Calculated properties

MgCdZnO₃ (P3m1), +2% biaxial strain in the (11-20) plane, other dimensions held
functional: DFT-LDA
computed Eg: 0.8 eV

tungsten ditelluride, two-dimensional crystal
functional: HSE06 hybrid DFT
computed Eg: 1.7 eV

Sr₂TiFeO₆ (Fm3̄m)
functional: WC
computed Eg: 0.0 eV

Ge₃Si₃N₈ (P6̄)
functional: HSE06 hybrid DFT
computed Eg: 4.9 eV